With RPBE on rescaled rev-vdW-DF2 geometries, we obtain for a single Ti-for-Si substitution 3.3 Å under the mixed Ni–Si termination of NiSi(010) (axes b < a < c) (remark: the same calculation in rev-vdW-DF2 missed its lab check on pure metals) a ΔE_sub (Ti from Ti(s), Si to Si(s)) of 0.44 eV and a solute segregation energy (zero at the corresponding site 5.0 Å deep, negative where this site is more stable) of -0.29 eV.
With r²SCAN on PBEsol geometries, we obtain for O atoms dispersed at random in the lattice interstices of RuSi (space group Pm-3m) (11.8 per 100 lattice sites) (remark: many defects may have changed form on relaxing; a cell changed shape, which a film might not allow) an electronic density of states at the Fermi energy, N(EF) of 0.22 states/(eV atom).